| compound | space group | functional | magnetization M [μB per atom] |
|---|---|---|---|
| Ni(NH3)2I2 | C2/m | r2SCAN+rVV10 | 0.00 |
| BeMoO$_4$ (beryllium molybdate) | I$\bar{4}$ | r2SCAN+U | 0.00 |
| CaFe11O16 | P-4m2 | DFT-HSE06 | 0.79 |
| BiOF (bismuth oxyfluoride) | Pnma | r2SCAN+rVV10 | 0.00 |
| chalcopyrite silver indium selenide | - | DFT-PBE | 0.00 |
| Ba$_2$ScO$_3$F | P4/nmm | DFT-PBE | 0.00 |
| Sr$_3$Mn$_2$O$_8$ | R$\bar{3}$m | r2SCAN+U | 0.00 |
| WCo$_3$B$_2$ | R$\bar{3}$m | DFT-r2SCAN | 0.00 |
| tetragonal SnHgTl2Te4 | I-42m | HSEsol | 0.00 |
| Ce$_2$Si$_3$B | P6/mmm | DFT-PBE | 0.00 |
| TaRh$_2$B$_2$ | P3$_1$ | DFT-PBE | 0.00 |
| NaBO$_2$ (sodium metaborate) | I$\bar{4}$2d | DFT-PBE | 0.00 |
| C5H3NCl4 | Cm | r2SCAN+D4 | 0.00 |
| K3Fe2Cl9 | P-3m1 | r2SCAN+U+rVV10 | 0.00 |
| NaTaS$_3$ | Cmcm | DFT-r2SCAN | 0.00 |
| Pb2S | P-3m1 | r2SCAN+rVV10 | 0.00 |